Compound & Symmetry & Case & Functional & Remark & Result \\
\hline
Y6As2Sb3Bi & P-1 & - & OFR2 & - & density of states within about 0.4 eV of the Fermi level 0.135 states/eV per atom \\
HfTiInAl & I4/mmm & - & HISS & - & theoretical band gap 0.00 eV \\
MgLaYAl & F-43m & - & DFT-PBEsol & - & volume 26.0 Å³ per atom \\
Rb2Pt3S4 & Fmmm & (110) surface, 8.3 Å film & SevenNet-0 (machine-learned potential) & - & surface energy 0.50 J/m² \\
Li9SbAs2 & Immm & - & PBEsol+D3(BJ) & - & volume 14.2 Å³ per atom \\
Pd6CuAs & I4/mmm & (100) surface, 4.0 Å slab & PET-MAD-S 1.6 (machine-learned potential) & - & surface energy 1.34 J/m² \\
KBS2 & R-3c & - & PBEsol+D3(BJ) & doubtful: it includes the strain energy of another functional's geometry & formation energy -1.01 eV per atom \\
Sr6TeS4Se & C2/m & - & BEEF-vdW & doubtful: it includes the strain energy of another functional's geometry & formation energy -2.15 eV per atom \\
TaCu2Zn3 & P4/mmm & (110) surface, 4.0 Å film & r2SCAN+SOC & doubtful & density of states within about 0.2 eV of the Fermi level 0.436 states/eV per atom \\
Sr3Mg2Au3Sn & Amm2 & (010) surface, 20.2 Å slab & DFT-r2SCAN & - & work function 2.81 eV \\
Pd5Al3 & Pbam & - & r2SCAN+rVV10 & - & density of states within about 0.4 eV of the Fermi level 0.318 states/eV per atom \\
Ag2AsS3 & Imm2 & (010) surface, 22.8 Å slab & DFT-HSE06 & - & density of states within about 0.2 eV of the Fermi level 0.109 states/eV per atom \\
IrPd3Ge2Si2 & Pm & - & optB88-vdW & - & density of states within about 0.4 eV of the Fermi level 0.268 states/eV per atom \\
Ti4TaCo5 & P4/mmm & - & DFT-PBEsol & - & formation energy -0.36 eV per atom \\
LaZnC & C2/m & Cu at the Zn position, 1 of 8 replaced & DFT-PBEsol & - & substitution energy 0.32 eV \\
Ba3W2O9 & R-3c & Cs at the Ba position, 1 of 6 replaced & r2SCAN+D3(BJ)-ATM & - & net spin moment of the cell 1 μB; largest spin moment on one atom 0.666 μB \\
ScSeCl & - & sheet & r2SCAN+D3(BJ)-ATM & - & theoretical widest gap near the Fermi level 1.807 eV; theoretical gap between filled and empty levels 1.807 eV \\
Ti3CoRu2Si3 & Amm2 & - & SG4 & doubtful: the average over energy may be far from the value at the Fermi level itself, and can even change the other way & density of states within about 0.4 eV of the Fermi level 0.670 states/eV per atom \\
Sr2IrPt3Ge4 & C222 & La at the Sr position, 1 of 6 replaced & PET-OMat-S (machine-learned potential) & - & substitution energy -0.89 eV \\
LaBi3Fe4O12 & Pm & - & PBEsol+DMFT & - & largest lasting moment of a d shell in the paramagnet 4.688 μB; largest instantaneous moment of a d shell 4.716 μB \\
SnSi4C3Ge2 & P3m1 & - & DFT-PBEsol & - & density of states within about 0.4 eV of the Fermi level 0.179 states/eV per atom \\
Y2Co3Ge & P63/mmc & (10-10) surface, 9.0 Å slab & DFT-r2SCAN & - & surface energy 1.06 J/m² \\
In4N3P & P3m1 & neutral In vacancy defect (site 2 of 4), periodic cell with 32 atoms & DFT-PBEsol & - & density of states within about 0.4 eV of the Fermi level 0.243 states/eV per atom \\
Pd & Fm-3m & - & DFT-r2SCAN & - & density of states within about 0.4 eV of the Fermi level 1.749 states/eV per atom \\